First-principles data

At the PET-MAD-S 1.6 (machine-learned potential) level, a (010)-oriented surface of Si (silicon) in P2_1/m (7.7 Å layer with hydrogen surface passivation) shows a surface energy referenced to the bulk and molecular H2 of 0.184 J/m². According to DFT-r2SCAN, the ordered Sn0.5Ge0.5(001) surface in P2_1 (15.1 Å layer with hydrogen surface passivation) has a surface energy referenced to the bulk and molecular H2 of 0.663 J/m². According to r²SCAN+SOC, the ordered Sn0.25Ge0.75(110) surface in Pmm2 (3.5 Å layer with hydrogen surface passivation) (remark: doubtful: it includes the strain energy of another functional's geometry) has a surface energy referenced to the bulk and molecular H2 of 0.436 J/m².